Simulation summary

ScNiCu (Cmcm) / r2SCAN meta-GGA / bandwidth of hyperbolic dispersion 0.00 eV / mean imaginary part of the interband dielectric function from 800 to 2500 nm 34